| Crystal | Space group | Case | Theory | Remark | Result |
|---|---|---|---|---|---|
| RbBa4Sb3O (101) surface | I4/mcm, No. 140 | outermost layer half a plane of RbBa2, subsurface Sb, from the bulk band edges | r²SCAN+rVV10 | - | ionisation energy 2.75 eV |
| 3C-SiC | F-43m | B on C's site next to N on C's site | HSE06 | - | E_b (E_F at the VBM, isolated defects minus complex) -0.05 eV; E_b (E_F at midgap, isolated defects minus complex) 0.50 eV; E_b (E_F at the CBM, isolated defects minus complex) 0.50 eV; E_b (neutral defects, isolated defects minus complex) 2.06 eV |
| SnS | Cmcm, No. 63 | neutral v_Sn center, Sn-rich | r²SCAN+rVV10 | - | defect formation energy 1.83 eV |
| Ba7Ir6O19 | C2/m | (001) surface, ending in Ba over O | r2SCAN | - | surface energy 0.59 J/m² |
| α-Al2O3 | - | Ti_Al-Ge_Al associate | HSE06 | some electrons of Ge_Al(-3) may be the host's own | E_b (E_F at the CBM, isolated defects minus complex) -0.44 eV |
| Cd4SeS3 | R3m, No. 160 | N_Se center, in the growth that favours it most | r²SCAN+rVV10 with HSE06 band edges | further charges may be stable | E_form (E_F at midgap) 2.76 eV |
| ZnSb2F12 | P-1 | - | r²SCAN+rVV10 | - | exfoliation energy (E_exf) 18.2 meV/Å^2; E_exfoliation 29 meV/atom; monolayer ionization energy 11.20 eV |
| Ba4Zr3TiO12 | I4mm | Ba migration by the vacancy mechanism, charge: 2, path: the easiest | r²SCAN on a learned potential's paths | - | migration barrier E_m 3.99 eV |